Task: estimate the DFT-r2SCAN result for Fe5As in No. 65 (remark: doubtful: it relaxed to a cell whose proportions differ from the given one's by over 8%).
Answer: volume 12 Å³ per atom

Task: estimate the DFT-PBEsol result for Ru7PdSi4 in No. 121.
Answer: lowest optical phonon at the zone centre (negative if imaginary) 114.3 cm⁻¹

Q: What does optB86b-vdW give for HgGeS in No. 156 ((0001) in-plane biaxial strain of -1.2%)?
A: The volume is 25 Å³ per atom.

Q: What does DFT-HSE06 give for Nb2O5 in No. 12?
A: The calculated band gap is 4.0 eV.
In experiments on Nb2O5 (phase not stated), the band gap is 3.4 eV (n-type).